Calculated properties

crystal & space group & system & functional & workfunction [eV] \\
\hline
Zn$_{2}$Ni$_{6}$N & Fm$\bar{3}$m & (111) slab, film thickness 4.2 Å & DFT (PBEsol) & 5.3 \\
ZnAu$_{2}$Hf & Fm$\bar{3}$m & (110) slab, film thickness 9.2 Å & DFT (r2SCAN) & 4.6 \\
ScLaSe$_{2}$ & R$\bar{3}$m & (11$\bar{2}$0) slab, film thickness 4.0 Å & hybrid DFT (HSE06) & 2.6 \\
Ga$_{2}$ZnRuSc$_{4}$ & R$\bar{3}$m & (10$\bar{1}$0) slab, film thickness 5.3 Å & r2SCAN+SOC & 3.5 \\